DFT results

Crystal; Space group; Theory; K0 [GPa]
TiCoPt; Cmcm; DFT (r2SCAN); 190
Eu3PbO; Pm-3m; DFT (r2SCAN); 53
α-iron(II) sulfate; Cmcm; r²SCAN+U; 73
Ca2Cu2O5; Pna21; r²SCAN+U+rVV10; 64
GdCoGa2; Cmcm; DFT (r2SCAN); 91
Cu8Ga; I4/mmm; DFT (r2SCAN); 157
CaAg2GeSe4; P-42m; DFT (r2SCAN); 45
LiTiCoSn; F-43m; DFT (r2SCAN); 132
Mn5SiC; Cmcm; DFT (r2SCAN); 133
MgTi4N5; Immm; DFT (r2SCAN); 269
ordered ZnTe0.5Se0.5; P-4m2; DFT (r2SCAN); 57
Ba3Ni7C2; R-3m; DFT (r2SCAN); 86
Ca5Y3S8; R-3m; DFT (r2SCAN); 74
ordered V3Sn0.5Si0.5; Pm-3; DFT (r2SCAN); 186
antiperovskite tetramanganese nitride; Pm-3m; DFT (r2SCAN); 136
SrB2S4; P21/c; DFT (r2SCAN); 51